Simulation summary

- amorphous SiO2 with Si-CH3 at a density of 4.1 nm⁻², one impact of a neutral 5 eV H atom, incident along the normal, aimed at a point 0.1 Å from the highest Si atom, on a line that passes 1.28 Å from H 1.7 Å above the top and 1.40 Å from C 0.8 Å above the top, slab at 0 K, at the moment of the greatest force on the projectile: RPBE on r²SCAN geometries (remark: not checked against measurements; one trajectory, not a mean; a learned potential made the glass) potential energy relative to the slab at rest and the projectile at infinity 4.17 eV
- surface reaction between Zn(C2H5)2F* and WOF3* giving WO(C2H5)F3* and Zn(C2H5)F* on tungsten (110): harmonic transition-state theory on r²SCAN+rVV10//rev-vdW-DF2 (remark: the same calculation in rev-vdW-DF2 missed its lab check on barriers; an adsorbate has partly split; the path's real top is probably higher; only an estimate, as no saddle converged) log10(k_f/s⁻¹) at 200 °C, per site at unit coverages 2.0, log10(k_f/s⁻¹) at 300 °C, per site at unit coverages 3.9, log10(k_f/s⁻¹) at 400 °C, per site at unit coverages 5.1, log10 of the site-normalized backward rate constant in s⁻¹ at unit coverages, 300 °C 5.3
- amorphous In-Zn oxide (In:Zn = 5:1), In atom (bonded to 5 O; to 6 O without the defect; 2.40 Å from the defect) at an O vacancy (charge 0; the missing O was bonded to 3 In and 1 Zn; nearest metals In at 2.1 Å, Zn at 2.1 Å, In at 2.1 Å, In at 2.4 Å and In at 3.8 Å): HSE06 on r²SCAN geometries (remark: such values missed their lab check, which had only other elements; a learned potential made the glass; it may ionize in a larger cell) ¹¹⁵In C_Q 244 MHz
- reaction Al(acac)(CH3)2* → Al(acac)(CH3)* + CH3* on Al/Cu-terminated θ-CuAl2(101), acac: acetylacetonate: harmonic transition-state theory on RPBE//rev-vdW-DF2 log10 of the site-normalized backward rate constant in s⁻¹ at unit coverages, 300 °C 1.6, base-10 logarithm of the reactive sticking coefficient at 300 °C -19.7